Computed values

Task: estimate the HSE06-D3(BJ)//r²SCAN+rVV10 result for RuO4 adsorbed on amorphous SiO2 surface bearing 4.1 OH groups per nm² (1.45 nm² periodic slab model) (remark: not checked against measurements; one patch of a glass that a learned potential made; the slab has a lower form).
Answer: non-dissociative adsorption energy (negative if bound) -0.70 eV

Q: What does ωB97M-V//r²SCAN+rVV10 give for tricarbonyl(trimethylenemethane)ruthenium adsorbed on a full inhibitor layer of bis(dimethylamino)dimethylsilane (bound by SiMe2(NMe2)2 + H* → SiC4H12N* + C2H7N; 1.8 per nm²) on amorphous Al2O3 surface bearing 7.2 OH groups per nm² (1.11 nm² periodic slab model) (remark: not checked against measurements; one patch of a glass that a learned potential made; the slab has a lower form)?
A: The non-dissociative adsorption energy (negative if bound) is -0.60 eV.

Q: What does r²SCAN+rVV10 give for trimethylaluminium adsorbed on amorphous HfO2 surface bearing 6.7 OH groups per nm² (1.19 nm² periodic slab model) (remark: not checked against measurements; one patch of a glass that a learned potential made)?
A: The non-dissociative adsorption energy (negative if bound) is -1.72 eV.

Q: What does optB88-vdW//r²SCAN+rVV10 give for HfCl4 adsorbed on a full inhibitor layer of 3-hexyne (bound by hexyne → C6H9* + ½ H2; 3.0 per nm²) on bare platinum(111) (1.67 nm² periodic slab model) (remark: not checked against measurements)?
A: The non-dissociative adsorption energy (negative if bound) is -0.63 eV.

Task: estimate the r²SCAN+rVV10 result for MoOCl4 adsorbed on a full inhibitor layer of 3-hexyne (bound by hexyne → C6H9* + ½ H2; 3.3 per nm²), less one molecule per cell, on bare molybdenum(110) (1.54 nm² periodic slab model) (remark: not checked against measurements).
Answer: non-dissociative adsorption energy (negative if bound) -4.83 eV

Q: What does rev-vdW-DF2//r²SCAN+rVV10 give for RuO4 adsorbed on a full inhibitor layer of isopropanol (bound by iPrOH → C3H7O* + ½ H2; 3.8 per nm²), less one molecule per cell, on bare ruthenium(0001) (1.57 nm² periodic slab model) (remark: not checked against measurements)?
A: The non-dissociative adsorption energy (negative if bound) is -4.09 eV.

Q: What does HSE06-D3(BJ)//r²SCAN+rVV10 give for Mo(CO)6 adsorbed on a full inhibitor layer of acetylacetone (enol) (bound by Hacac + NH2* → C5H7O2* + NH3; 3.4 per nm²), less one molecule per cell, on amorphous Si3N4 film surface with NH2 and NH site densities of 4.3 and 4.3 nm⁻², respectively (1.16 nm² periodic slab model) (remark: not checked against measurements; one patch of a glass that a learned potential made; the slab has a lower form)?
A: The non-dissociative adsorption energy (negative if bound) is -0.62 eV.

Task: estimate the optB88-vdW//r²SCAN+rVV10 result for tricarbonyl(2,3-dimethylbutadiene)ruthenium adsorbed on amorphous Ta2O5 surface bearing 4.7 OH groups per nm² (1.27 nm² periodic slab model) (remark: not checked against measurements; one patch of a glass that a learned potential made; the slab has a lower form).
Answer: non-dissociative adsorption energy (negative if bound) -1.31 eV

Task: estimate the rev-vdW-DF2//r²SCAN+rVV10 result for PCl3 adsorbed on (110) face of silicon in which every outermost atom carries one hydrogen atom (1.25 nm² periodic slab model) (remark: not checked against measurements).
Answer: non-dissociative adsorption energy (negative if bound) -0.30 eV

Task: estimate the rev-vdW-DF2//r²SCAN+rVV10 result for (2,4-dimethylpentadienyl)(ethylcyclopentadienyl)ruthenium adsorbed on a full inhibitor layer of butanethiol (bound by BuSH → C4H9S* + ½ H2; 5.6 per nm²) on clean (100)-oriented TiN surface (1.78 nm² periodic slab model) (remark: not checked against measurements; the reference layer relaxed to a lower form).
Answer: non-dissociative adsorption energy (negative if bound) -0.40 eV

Q: What does optB88-vdW//r²SCAN+rVV10 give for MoOF4 adsorbed on OH-terminated a-WO3 (4.1 OH/nm²) as a model for tungsten native oxide (1.46 nm² periodic slab model) (remark: not checked against measurements; one patch of a glass that a learned potential made)?
A: The non-dissociative adsorption energy (negative if bound) is -0.99 eV.

Q: What does rev-vdW-DF2//r²SCAN+rVV10 give for SiHCl3 adsorbed on Si0.5Ge0.5(100)-(2×1) with the dangling bond of each dimer atom saturated by one Cl (1.22 nm² periodic slab model) (remark: not checked against measurements; one random arrangement of the alloy)?
A: The non-dissociative adsorption energy (negative if bound) is -0.25 eV.